First-principles data

* (111)-oriented germanium in which every top surface atom carries one H atom, etch step (*Ge)GeH2Cl + H2O(g) → *GeH + GeH2Cl(OH)(g) (H2O breaking the last Ge-Ge back bond), 1.25 nm² surface cell: transition-state theory on HSE06-D3(BJ)//r2SCAN+rVV10 (remark: r2SCAN+rVV10 missed its lab check on barriers) log10(r/s⁻¹) for barrier crossing per vacant site from the gas at 1 Torr and 25 °C -23.5, log10(r/s⁻¹) for barrier crossing per vacant site from the gas at 1 Torr and 250 °C -12.6, log10(r/s⁻¹) for barrier crossing per vacant site from the gas at 1 Torr and 600 °C -6.7, log10 of the rate constant in s⁻¹ for reaction from the adsorbed state at 25 °C -17.5, log10 of the rate constant in s⁻¹ for reaction from the adsorbed state at 250 °C -5.5
* α-cristobalite SiO2(101) at a hydroxyl coverage of 4.9 nm⁻² (one OH per silanol Si), reaction Zr-O-H* + TiCl4 → Zr-O-TiCl3* + HCl (next cycle's ligand exchange; following O-H* + ZrCl4 → O-ZrCl3* + HCl and then O-ZrCl3* + H2O → O-ZrCl2(OH)* + HCl and then O-ZrCl2(OH)* + H2O → O-ZrCl(OH)2* + HCl and then O-ZrCl(OH)2* + H2O → O-Zr(OH)3* + HCl; the grafted Zr is bonded to one O and one OH of the surface), 1.63 nm² supercell: transition-state theory on r2SCAN+rVV10 (remark: this method missed its lab check on barriers; other bonds change too; the products lie above the transition state) log10(r/s⁻¹) per free site from the gas at 1 Torr and 400 °C 4.2, log10 of the rate constant (s⁻¹) for reaction from the adsorbed state at 100 °C -1.0, log10 of the rate constant (s⁻¹) for reaction from the adsorbed state at 200 °C 1.9, log10 of the rate constant (s⁻¹) for reaction from the adsorbed state at 300 °C 3.7, log10 of the rate constant (s⁻¹) for reaction from the adsorbed state at 400 °C 5.0
* non-crystalline Si3N4 with areal densities of 4.3 fluorine atoms/nm² and 4.3 NH groups/nm², etch step (*N)SiF3 + CH3F(g) → *N(CH3) + SiF4(g) (CH3F breaking the last Si-N back bond; once the site has reacted with 2 HF), reacting Si initially has nearest neighbors F at 1.57, 1.58 and 1.58 Å and N at 1.67 Å and loses its bond to the one at 1.67 Å, 1.16 nm² cell: transition-state theory on r2SCAN+rVV10 (remark: this method missed its lab check on barriers; its edge-sharing tetrahedra may be unusually reactive; one patch of a glass that a learned potential made; one site of one small amorphous model; the surface is metastable, as it has a lower form) log10(r/s⁻¹) for barrier crossing per vacant site from the gas at 1 Torr and 25 °C -36.5, log10(r/s⁻¹) for barrier crossing per vacant site from the gas at 1 Torr and 250 °C -20.3, log10(r/s⁻¹) for barrier crossing per vacant site from the gas at 1 Torr and 600 °C -11.5, log10 of the rate constant in s⁻¹ for reaction from the adsorbed state at 25 °C -33.5, log10 of the rate constant in s⁻¹ for reaction from the adsorbed state at 250 °C -14.6, log10 of the rate constant in s⁻¹ for reaction from the adsorbed state at 600 °C -4.5
* Si0.5Ge0.5(100)-(2×1) surface, each dimer atom capped by one Cl, etch step Cl2(g) → 2 Cl (together on the site's own Si), with the surface's Ge-Si (the named bond) and Si-Cl parted, and Ge-Cl formed (the first reaction of Cl2 near the Si-Ge back bond of (*Ge)(*Si)SiCl2; once the site has reacted with 1 Cl2), 1.22 nm² surface cell: transition-state theory on RPBE//r2SCAN+rVV10 (remark: r2SCAN+rVV10 missed its lab check on barriers; a higher saddle may lie on the way; another bond may react more easily; includes the strain of a crowded layer; one random arrangement of the alloy) log10(rate/s⁻¹) per free site, from the gas at 1 Torr and 25 °C -21.7, log10(rate/s⁻¹) per free site, from the gas at 1 Torr and 250 °C -11.3, log10(rate/s⁻¹) per free site, from the gas at 1 Torr and 600 °C -5.7
* fluorinated (-111) facet of m-HfO2 carrying 18.3 F per square nanometre, ligand transfer F* + CCl4 → Cl* + CFCl3, which hands Cl to a top Hf atom (originally bonded to 5 F and 3 O), 1.31 nm² surface cell: transition-state theory on HSE06-D3(BJ)//r2SCAN+rVV10 (remark: r2SCAN+rVV10 missed its lab check on barriers; a lower path may exist; the products lie above the transition state; the starting site has a lower form; the surface is metastable, as it has a lower form) log10(rate/s⁻¹) per free site, from the gas at 1 Torr and 150 °C -7.0, log10(rate/s⁻¹) per free site, from the gas at 1 Torr and 250 °C -5.4, log10(rate/s⁻¹) per free site, from the gas at 1 Torr and 350 °C -4.2, log10 of the rate constant (s⁻¹) from the adsorbed state at 150 °C -1.8, log10 of the rate constant (s⁻¹) from the adsorbed state at 250 °C 0.9, log10 of the rate constant (s⁻¹) from the adsorbed state at 350 °C 2.7